We ran HSE06-D3(BJ)//r²SCAN+rVV10 on the etch step H2O2(g) → H2O (near the surface, with no covalent bond to it) + O (on the site's neighbour Ge and a further Ge), with the surface's Ge-Ge parted (the first reaction of H2O2 near the Si-Ge back bond of (*Ge)(*GeH)(*Si)SiH) on Si0.5Ge0.5(100)-(2×1), with one H on each dimer atom (near the site: one Ge that starts bonded to Si at 2.40, Ge at 2.43, Ge at 2.45 and Ge at 2.45 Å, 1.22 nm² cell) (remark: its k-points omit Γ, so the gap may be too wide; one random arrangement of the alloy) and found that its computed initial thin-slab band gap including surface states is 2.07 eV, its pre-reaction highest occupied energy level of the slab with respect to vacuum is -5.26 eV, its vacuum-aligned LUMO level of the starting slab is -3.19 eV and its computed HOMO–LUMO gap of the thin slab at the transition state, including surface states is 0.76 eV.
We ran ωB97M-V/SMD//B3LYP-D4 on the aqueous cleavage of the Si-O bond of Si(OH)-O at a corner of the cube Si8O12, whose other corners bear H (a cluster model of SiO2) by F⁻ (3 further explicit waters, etchant at 1 mol/L, associative path) (remark: this method missed its lab check) and found that its ΔGRC relative to isolated reactants (T = 25 °C) is 19.8 kJ mol⁻¹, its ΔG_TS1 relative to the sum of the isolated reactants (Si–F bond making, T = 25 °C) is 44.5 kJ mol⁻¹ and its Gibbs free energy of the intermediate (adduct) relative to the separated reactants at 25 °C is 21.6 kJ mol⁻¹.